First-principles data

r²SCAN gives a (111) slab of B2 YbTl (half a layer of Tl termination above Yb) a tensile surface stress averaged over directions of 1.0 N/m.
r2SCAN+rVV10 gives a (10-110) slab of TlTbS2 (R-3m) (S termination above TlTb, from the bulk band edges) (remark: 4f levels left out) an ionization potential of 4.79 eV.
r²SCAN gives the (010) surface of Ca5Cu6O12 (P2/c) (ending in 3 Ca (out of 5 Ca) over 4 O, Cu6O4, 4 O, 5 Ca, 2 O and 2 O, from the bulk band edges) (remark: The ionisation energy lies outside the usual range, so it may be wrong) an ionization potential of 1.42 eV.
r2SCAN with HSE06 band edges predicts that a Dy_Ba center in BaTa2O6 (barium metatantalate) (P-31m) (in the growth that favours it most) has a formation energy with Fermi level in mid gap of 0.71 eV.
r²SCAN gives the random-alloy phase of Cu0.125Mg0.875O (Fm-3m) a mean nearest neighbour distances (Mg–O) of 2.10 Å and a mean nearest neighbour distances (Cu–O) of 2.13 Å.
DD-RSH-CAM predicts that interstitial Se in Mg3Te2Se (Cc) has a transition level above valence band (+2/+1) of 0.49 eV, a transition level below conduction band (+2/+1) of 3.43 eV, a transition level above valence band (+1/0) of 0.85 eV, a transition level below conduction band (+1/0) of 3.07 eV, a transition level above valence band (0/-2) of 2.72 eV and a transition level below conduction band (0/-2) of 1.20 eV.
r2SCAN with HSE06 band edges gives IrSbTe (P213) a p type limit above valence band of 0.24 eV and a n type limit below conduction band of -0.18 eV.
r2SCAN+rVV10 gives a (100) slab of CuGaGeTe4 (I-4) (2 Te termination above CuGaGe) a surface energy of 0.49 J/m2.